Simulation summary

crystal & symmetry & theory & result \\
\hline
W3MoTe2Se6 & P3m1 & r2SCAN + SOC & valence spin splitting 400 meV; conduction spin splitting 20 meV \\
Ba2ScHO3 & I4mm & r2SCAN + SOC & valence spin splitting 42 meV; conduction spin splitting 0.00 meV \\
Ta2W2O11 & R-3m & r2SCAN + SOC & valence spin splitting 0.00 meV; valence spin splitting coefficient α 0.00 eV Å; conduction spin splitting 0.00 meV; conduction spin splitting coefficient α 0.00 eV Å \\
Ba2ZrS4 & P21/m & r2SCAN + SOC & valence spin splitting 0.00 meV; valence spin splitting coefficient α 0.00 eV Å; conduction spin splitting 0.00 meV; conduction spin splitting coefficient α 0.00 eV Å \\
Ra3SiO5 & I4/mcm & r2SCAN + SOC & valence spin splitting 0.00 meV; valence spin splitting coefficient α 0.00 eV Å; conduction spin splitting 0.00 meV; conduction spin splitting coefficient α 0.00 eV Å \\
C8H11Br3Ti & P-1 & r2SCAN + SOC & valence spin splitting 0.00 meV; valence spin splitting coefficient α 0.00 eV Å; conduction spin splitting 0.00 meV; conduction spin splitting coefficient α 0.00 eV Å \\
LiCrO3F & C2/m & r2SCAN + SOC & valence spin splitting 0.00 meV; valence spin splitting coefficient α 0.00 eV Å; conduction spin splitting 0.00 meV; conduction spin splitting coefficient α 0.00 eV Å \\
ditellurium iodide (Te2I) & Pnma & r2SCAN + SOC & valence spin splitting 0.00 meV; valence spin splitting coefficient α 0.00 eV Å; conduction spin splitting 0.00 meV; conduction spin splitting coefficient α 0.00 eV Å \\
CsTlPdCl4 & Pmmm & r2SCAN + SOC & valence spin splitting 0.00 meV; valence spin splitting coefficient α 0.00 eV Å; conduction spin splitting 0.00 meV; conduction spin splitting coefficient α 0.00 eV Å \\
Tl2InTaCl8 & P2/m & r2SCAN + SOC & valence spin splitting 0.00 meV; valence spin splitting coefficient α 0.00 eV Å; conduction spin splitting 0.00 meV; conduction spin splitting coefficient α 0.00 eV Å \\
Sr4SnI4 & C2/m & r2SCAN + SOC & valence spin splitting 0.00 meV; valence spin splitting coefficient α 0.00 eV Å; conduction spin splitting 0.00 meV; conduction spin splitting coefficient α 0.00 eV Å \\
lanthanum metaphosphate (LaP3O9) & C2221 & r2SCAN + SOC & valence spin splitting 0.00 meV; conduction spin splitting 2 meV \\
RhSbO4 & I41md & r2SCAN + SOC & valence spin splitting 0.00 meV; conduction spin splitting 0.00 meV; conduction spin splitting coefficient α 0.07 eV Å \\
Bi14O16(SO2)(SO4)4 & C2 & r2SCAN + SOC & valence spin splitting 29 meV; conduction spin splitting 70 meV; conduction spin splitting coefficient α 0.38 eV Å \\
RbK2YF6 & P21/c & r2SCAN + SOC & valence spin splitting 0.00 meV; valence spin splitting coefficient α 0.00 eV Å; conduction spin splitting 0.00 meV; conduction spin splitting coefficient α 0.00 eV Å \\
antimony triselenide (Sb2Se3) & Fdd2 & r2SCAN + SOC & valence spin splitting 33 meV; conduction spin splitting 170 meV \\
C4H7N7O4 & P-1 & r2SCAN + SOC & valence spin splitting 0.00 meV; valence spin splitting coefficient α 0.00 eV Å; conduction spin splitting 0.00 meV; conduction spin splitting coefficient α 0.00 eV Å \\
C36H44 & P-1 & r2SCAN + SOC & valence spin splitting 0.00 meV; valence spin splitting coefficient α 0.00 eV Å; conduction spin splitting 0.00 meV; conduction spin splitting coefficient α 0.00 eV Å \\
C2H10MgN8O4 & P21/c & r2SCAN + SOC & valence spin splitting 0.00 meV; valence spin splitting coefficient α 0.00 eV Å; conduction spin splitting 0.00 meV; conduction spin splitting coefficient α 0.00 eV Å \\
Li3AtCl2 & Imm2 & r2SCAN + SOC & valence spin splitting 3 meV; valence spin splitting coefficient α 0.19 eV Å; conduction spin splitting 0.00 meV \\
K2AuH3 & C2/c & r2SCAN + SOC & valence spin splitting 0.00 meV; valence spin splitting coefficient α 0.00 eV Å; conduction spin splitting 0.00 meV; conduction spin splitting coefficient α 0.00 eV Å \\
Rb3Ba2PaS6 & C2/m & r2SCAN + SOC & valence spin splitting 0.00 meV; valence spin splitting coefficient α 0.00 eV Å; conduction spin splitting 0.00 meV; conduction spin splitting coefficient α 0.00 eV Å \\
NaLiTe & Pnma & r2SCAN + SOC & valence spin splitting 0.00 meV; valence spin splitting coefficient α 0.00 eV Å; conduction spin splitting 0.00 meV; conduction spin splitting coefficient α 0.00 eV Å \\
Na3Sr3SbP2 & P-62m & r2SCAN + SOC & valence spin splitting 0.00 meV; conduction spin splitting 0.00 meV \\
LiRaH3 & Pm-3m & r2SCAN + SOC & valence spin splitting 0.00 meV; valence spin splitting coefficient α 0.00 eV Å; conduction spin splitting 0.00 meV; conduction spin splitting coefficient α 0.00 eV Å \\
LiPb2InBr6 & R3 & r2SCAN + SOC & valence spin splitting 12 meV; valence spin splitting coefficient α 0.06 eV Å; conduction spin splitting 160 meV; conduction spin splitting coefficient α 1.1 eV Å \\
ordered Cs0.5K0.5H2 & P1 & r2SCAN + SOC & valence spin splitting 6 meV; conduction spin splitting 0.00 meV \\
Ra2HfS4 & I4/mmm & r2SCAN + SOC & valence spin splitting 0.00 meV; valence spin splitting coefficient α 0.00 eV Å; conduction spin splitting 0.00 meV; conduction spin splitting coefficient α 0.00 eV Å \\
LiHI3 & P-1 & r2SCAN + SOC & valence spin splitting 0.00 meV; valence spin splitting coefficient α 0.00 eV Å; conduction spin splitting 0.00 meV; conduction spin splitting coefficient α 0.00 eV Å \\
PdH2Br6 & C2/c & r2SCAN + SOC & valence spin splitting 0.00 meV; valence spin splitting coefficient α 0.00 eV Å; conduction spin splitting 0.00 meV; conduction spin splitting coefficient α 0.00 eV Å \\
brucite (magnesium dihydroxide) & - & r2SCAN + SOC & valence spin splitting 0.00 meV; valence spin splitting coefficient α 0.00 eV Å; conduction spin splitting 0.00 meV; conduction spin splitting coefficient α 0.00 eV Å \\
Rb2PbHgCl6 & R-3 & r2SCAN + SOC & valence spin splitting 0.00 meV; valence spin splitting coefficient α 0.00 eV Å; conduction spin splitting 0.00 meV; conduction spin splitting coefficient α 0.00 eV Å \\